Computed values

tetragonal WO3 (P4/ncc) (+1.5% uniaxial strain along [001], other dimensions held) was studied in PBEsol (remark: doubtful), where its optical reflectivity at a wavelength of 589 nm equals 28.41 % and its optical constant k at λ = 589 nm equals 0.809.
L12 titanium trialuminide was studied in PBEsol, where its optical reflectivity at a wavelength of 589 nm equals 51.32 %, its n(589 nm) equals 3.250, its optical constant k at λ = 589 nm equals 2.940, its n(193 nm) equals 0.714 and its optical constant k at λ = 193 nm equals 3.074.